Computed values

With r2SCAN+U, we obtain for Ba2Zn2Ga2Cr7Sn2O22 (space group P-3m1) a rms displacement along one axis at 298 K (Ba) of 0.088 Å, a rms displacement along one axis at 298 K (Zn) of 0.070 Å, a rms displacement along one axis at 298 K (Ga) of 0.063 Å, a rms displacement along one axis at 298 K (Cr) of 0.056 Å, a rms displacement along one axis at 298 K (Sn) of 0.056 Å and a rms displacement along one axis at 298 K (O) of 0.073 Å.

Calculations on CaZn2F6 (space group P-31m) with DFT (r2SCAN) yield a rms displacement along one axis at 298 K (Ca) of 0.092 Å, a rms displacement along one axis at 298 K (Zn) of 0.094 Å and a rms displacement along one axis at 298 K (F) of 0.115 Å.